Computed values

Within DD-RSH-CAM, a Ba-on-Ca substitution in fluorite CaF2 (remark: this charge state isn't settled) is found to have a distance from the Ba atom to its nearest neighbour, F (charge +1) of 2.51 Å, a displacement of the Ba atom from the lattice site (charge +1) of 0.07 Å, a distance from the Ba atom to its nearest neighbour, F (charge -1) of 2.56 Å, a displacement of the Ba atom from the lattice site (charge -1) of 0.13 Å, a distance from the Ba atom to its nearest neighbour, F (charge -2) of 2.61 Å and a displacement of the Ba atom from the lattice site (charge -2) of 0.01 Å.